1. Rb₃Sc₃US₈ (rubidium scandium uranium sulfide) (No. 166): r2SCAN+rVV10 formation enthalpy -1.98 eV atom⁻¹
2. Ba8As4Br3Cl (R-3m): r2SCAN+rVV10 shifted to the HSE06 gap n<sub>⊥c</sub> (λ = 589 nm) 2.73, refractive index along the c axis at 589 nm 2.72
3. tetragonal Rh<sub>2</sub>HfIn (P4/mmm): r²SCAN N(E<sub>F</sub>) with SOC 0.40 per eV per atom
4. La2PdAu (Pmc21): r²SCAN Au 5d orbital occupancy per atom 9.5, centroid of the occupied Au 5d PDOS (E<sub>F</sub> = 0) -5.19 eV
5. tetragonal Pd<sub>6</sub>AgAl (P4/mmm): r²SCAN intensity reflection coefficient at 450 nm 60 %, intensity reflection coefficient at 550 nm 62 %, intensity reflection coefficient at 633 nm 64 %, intensity reflection coefficient at 650 nm 64 %
6. monoclinic Mg<sub>2</sub>NbNi<sub>3</sub>Sb<sub>3</sub> (Cc): r²SCAN Nb 4d orbital occupancy per atom 4.4, barycentre of the filled part of the Nb 4d band referenced to the valence band edge E<sub>v</sub> -2.73 eV, Ni 3d orbital occupancy per atom 9.0, barycentre of the filled part of the Ni 3d band referenced to the valence band edge E<sub>v</sub> -2.36 eV, Sb 5s orbital occupancy per atom 1.6, barycentre of the filled part of the Sb 5s band referenced to the valence band edge E<sub>v</sub> -10.25 eV
7. tetragonal LaAg<sub>2</sub>In<sub>2</sub> (I4/mmm): r²SCAN optical absorption per unit volume of a small spherical particle in water between 400 and 700 nm 19 μm²/μm³, optical absorption per unit volume of a small spherical particle in water between 700 and 1350 nm 6.1 μm²/μm³
8. tetragonal LiFePuO<sub>6</sub> (P4<sub>2</sub>nm): r²SCAN VB1–VB2 splitting in the spin channel of the VBM 0.00 eV
9. tetragonal MgGa<sub>6</sub> (P4/nbm): r²SCAN nearest-neighbour spacing d(Ga–Ga) 2.45 Å, Mg–Ga nearest-neighbor distance 2.92 Å
10. triclinic V<sub>2</sub>W<sub>3</sub> (P-1): r²SCAN ρλ along the worst axis 11.5 ×10⁻¹⁶ Ω m²
11. cubic K<sub>3</sub>NbTe<sub>4</sub> (I-43m): r2SCAN+rVV10 formation enthalpy -0.94 eV atom⁻¹
12. Na2AgInF6 (R3): r2SCAN shifted to the HSE06 gap n<sub>⊥c</sub> (λ = 589 nm) 1.48, refractive index along the c axis at 589 nm 1.47
13. hexagonal YPd<sub>3</sub>AuB (P6/mmm): r²SCAN mean net atomic charge of Y from Bader analysis 1.84 e, mean net atomic charge of Pd from Bader analysis -0.43 e, mean net atomic charge of Au from Bader analysis -0.68 e, mean net atomic charge of B from Bader analysis 0.13 e
14. BiNiIn2S6 (P21/m): r2SCAN+rVV10 absolute value of the nuclear quadrupole coupling constant of nickel 33.0 MHz, position of the highest-frequency peak in the nickel NQR spectrum 18.3 MHz
15. Zr12ZnAl3 (P4/mmm): r²SCAN Zr–Al nearest-neighbor distance 3.08 Å, Zr–Zn nearest-neighbor distance 3.08 Å, nearest-neighbour spacing d(Zr–Zr) 3.08 Å
16. cubic CuFeF<sub>6</sub> (Fm-3m): r2SCAN+U shifted to the HSE06 gap long-wavelength index of refraction 1.86, high-frequency dielectric constant 3.47, n(589 nm) 2.06, reciprocal dispersive power 4.7, photon energy at which the direct absorption coefficient reaches 1 μm⁻¹ 3.17 eV, computed energy difference ΔE (absorption onset minus band gap) 0.51 eV